compound	symmetry	method	result
Sc5TiAl3	P63/mcm, no. 193	r²SCAN	maximum spin moment within an atomic sphere 1.37 Bohr magnetons; min E(other magnetic orders) − min E(altermagnetic orders) -14 meV per magnetic atom
Y2Br2Cl	C2/m, no. 12	r2SCAN+SOC	SOC-induced valence-band spin splitting 0.00 meV; valence-band spin-splitting constant 0.00 eV Å; spin-orbit-induced spin splitting in the conduction band 0.00 meV; conduction-band spin-splitting coefficient α 0.00 eV Å